When VCrNi2Si2 (P21/m) is calculated with DFT-r2SCAN, the density is 6.28 g/cc, the energy relative to the most stable decomposition products is -9 meV/atom, the cohesive energy E_c is 4.99 eV atom⁻¹ and the density of states at the Fermi level is 0.40 per eV per atom.

When TlAl(CO3)2 (R-3) is calculated with DFT-r2SCAN, the density is 4.81 g/cc and the cohesive energy E_c is 5.65 eV atom⁻¹.

When Fe3O5 (C2/c) is calculated with r²SCAN+U, the density is 4.98 g/cc.

We ran r²SCAN+rVV10 on KNaCu2Te2 (P-3m1) and found that its density is 4.83 g/cc, its energy relative to the most stable decomposition products is 26 meV/atom and its cohesive energy E_c is 3.19 eV atom⁻¹.

We ran DFT-r2SCAN on LaYGe3 (Cmme) and found that its density is 6.10 g/cc, its energy relative to the most stable decomposition products is 33 meV/atom, its cohesive energy E_c is 4.77 eV atom⁻¹ and its density of states at the Fermi level is 0.30 per eV per atom.

We ran DFT-r2SCAN on La2Cd3Pb3 (Pmmm) and found that its density is 9.18 g/cc, its cohesive energy E_c is 2.93 eV atom⁻¹ and its density of states at the Fermi level is 0.47 per eV per atom.

When Nd5GeSb3 (P63/mcm) is calculated with DFT-r2SCAN, the density is 7.41 g/cc, the energy relative to the most stable decomposition products is 50 meV/atom and the density of states at the Fermi level is 0.57 per eV per atom.

Measurements on BiSI (paraelectric phase I, Pnma) find a density of 6.75 g/cm³ (X-ray density). When bismuth thioiodide (BiSI) (C2/m) is calculated with r²SCAN+D4, the density is 6.37 g/cc.

When V3Ru2Rh4Ga3 (P-3m1) is calculated with DFT-r2SCAN, the density is 9.97 g/cc, the cohesive energy E_c is 5.29 eV atom⁻¹ and the density of states at the Fermi level is 0.902 per eV per atom.

When U4Al2C3 (P4/mmm) is calculated with DFT-PBE, the density is 11.24 g/cc, the energy relative to the most stable decomposition products is 92 meV/atom, the cohesive energy E_c is 6.24 eV atom⁻¹ and the density of states at the Fermi level is 2.13 per eV per atom.

We ran DFT-r2SCAN on RaPt (Fm-3m) and found that its density is 10.00 g/cc, its energy relative to the most stable decomposition products is 127 meV/atom, its cohesive energy E_c is 4.21 eV atom⁻¹ and its density of states at the Fermi level is 0.00 per eV per atom.

When Ge2H6BrCl (Pmc21) is calculated with r²SCAN+D4, the density is 2.61 g/cc and the energy relative to the most stable decomposition products is 46 meV/atom.

When potassium calcium fluorocarbonate (KCa(CO3)F) (P-6m2) is calculated with DFT-r2SCAN, the density is 2.64 g/cc, the energy relative to the most stable decomposition products is 0 meV/atom and the cohesive energy E_c is 5.47 eV atom⁻¹.

We ran DFT-PBE on Pt5P2 (C2/c) (no spin) and found that its density is 14.67 g/cc, its cohesive energy E_c is 5.19 eV atom⁻¹ and its density of states at the Fermi level is 0.32 per eV per atom.

We ran DFT-r2SCAN on CePtGe (Pnma) and found that its density is 10.86 g/cc, its energy relative to the most stable decomposition products is 9 meV/atom, its cohesive energy E_c is 5.67 eV atom⁻¹ and its density of states at the Fermi level is 0.94 per eV per atom.

We ran DFT-r2SCAN on InMo3Se3 (P63/m) and found that its density is 6.66 g/cc, its energy relative to the most stable decomposition products is -5 meV/atom and its cohesive energy E_c is 4.36 eV atom⁻¹.

We ran DFT-HSE06 on Ba3Tm2S6 (I4/mmm) and found that its density is 4.80 g/cc and its energy relative to the most stable decomposition products is 87 meV/atom.

We ran r²SCAN+rVV10 on KAcTi2O6 (R3m) and found that its density is 6.28 g/cc, its energy relative to the most stable decomposition products is -2 meV/atom and its cohesive energy E_c is 6.57 eV atom⁻¹.

When LaIr2SnSi (P4/nmm) is calculated with DFT-r2SCAN, the density is 11.46 g/cc, the energy relative to the most stable decomposition products is 2 meV/atom, the cohesive energy E_c is 6.15 eV atom⁻¹ and the density of states at the Fermi level is 0.43 per eV per atom.

When Rb3Co4O8 (C2) is calculated with r²SCAN+U, the density is 4.00 g/cc.

We ran DFT-r2SCAN on MnCoSi (P4/nmm) and found that its density is 6.18 g/cc, its energy relative to the most stable decomposition products is 86 meV/atom, its cohesive energy E_c is 4.58 eV atom⁻¹ and its density of states at the Fermi level is 0.24 per eV per atom.

We ran DFT-PBE on Ga2P3O9F3 (P1) and found that its density is 2.31 g/cc, its energy relative to the most stable decomposition products is -18 meV/atom and its cohesive energy E_c is 5.00 eV atom⁻¹.

When RaNbF6 (R-3m) is calculated with DFT-r2SCAN, the density is 5.62 g/cc, the energy relative to the most stable decomposition products is -46 meV/atom and the cohesive energy E_c is 5.29 eV atom⁻¹.

We ran r²SCAN+rVV10 on MgHfN2 (I41/amd) and found that its density is 8.65 g/cc, its energy relative to the most stable decomposition products is -158 meV/atom and its cohesive energy E_c is 6.27 eV atom⁻¹.